{"formula": "Hf5Al2C3", "sg": "R-3m, No. 166", "xc": "MACE-MPA-0 (machine-learned potential)", "remark": "without LO-TO splitting", "maximum zone-center phonon frequency (no LO-TO splitting) [cm^-1]": 574}
{"formula": "NaPbTiBiO6", "sg": "F-43m", "xc": "MACE-MPA-0 (machine-learned potential)", "remark": "without LO-TO splitting", "maximum zone-center phonon frequency (no LO-TO splitting) [cm^-1]": 743}